DFT results

compound, case, functional, remark, computed band gap E_g (counting any defect levels) [eV]
m-phase Hf₀.₅Zr₀.₅O₂ (P21/c) containing gallium at 6.25% and phosphorus at 6.25% of all cations, "σ = 0, single SQS configuration, Hf₁₄Zr₁₄Ga₂P₂O₆₄", HSE06 on r2SCAN+rVV10 geometries, not checked against measurements, 5.30
layered hexagonal (held flat) GaN with Mg on 16.7% of the cation sites and Ta on 8.33% of the cation sites, "stress-free, one quasi-random Ga36Mg8Ta4N48 cell", HSE06 on r2SCAN+rVV10 geometries, this method missed its lab check, 2.33